At the PBEsol+DMFT level, ZrRuAl intermetallic (Cmcm) shows a highest long-lived on-site d-electron moment in the paramagnetic (PM) phase of 0.045 μB and a largest instantaneous d-shell magnetic moment of 1.466 μB.
At the PBEsol level, the point defect B_i^{0} in Sc2HfIr9 intermetallic (P4/mmm) (24-site supercell, all Δμ = 0 relative to the elemental phases) shows an E_f of -1.5 eV.
At the r²SCAN-L level, the point defect Zn_Tl in YbPdTl intermetallic (P31m) (1 out of 9) (remark: doubtful) shows a D(E) averaged from about 0.4 eV below to about 0.4 eV above E_F of 0.428 states/eV per atom.
According to vdW-DF2, the point defect Sb_Cd (next to 1 Se and 3 Te) in ordered Cd0.75Zn0.25Se0.25Te0.75 (Pmm2) (1 out of 12) (remark: doubtful: it includes the strain energy of another functional's geometry) has an energy of substitution of 2.0 eV.
According to r²SCAN+D3(BJ), lithium barium niobium oxide (LiBa5Nb4O15) (R-3m) has a D(E) averaged from about 0.4 eV below to about 0.4 eV above E_F of 0.148 states/eV per atom.
According to r2SCAN, strontium vanadium zinc fluoride (SrVZnF6) (P312) has a volume of 14 Å³ per atom.
According to BLYP, the ordered Mg0.5Cd0.5Te (010) surface (C2/m) (10.5 Å thick layer) (remark: doubtful: it includes the strain energy of another functional's geometry) has a surface energy of 0.2 J/m^2.
According to PBEsol, the point defect Se_Te in K2TeBr4I2 (I4/m) (1 out of 4) has an energy of substitution of 1.0 eV.
At the r2SCAN level, the point defect Zn_Pd (next to 1 In, 6 Pd and 7 Ti) in Ti2Pd3In intermetallic (P-3m1) (1 out of 18) shows a D(E) averaged from about 0.4 eV below to about 0.4 eV above E_F of 0.783 states/eV per atom.
According to PET-OMAD-S (machine-learned potential), the point defect V_P^{0} (next to 2 Ga and 2 In) in InGa2P2Sb (Cm) (36-site supercell, all Δμ = 0 relative to the elemental phases) has an E_f of 2.4 eV.
According to HSE06, the point defect Sn_Bi in a sheet of SiBiTe3 (1 out of 6) has a computed largest energy gap near the Fermi level of 0.969 eV, a net magnetic moment of the simulation cell (spin only) of 1 μB and a maximum spin magnetic moment on a single atom of 0.178 μB.
According to r2SCAN, In substituting for Ga in Ba3Ga2Al3 (P63/mmc) (1 in 8) has an energy of substitution of 0.0 eV.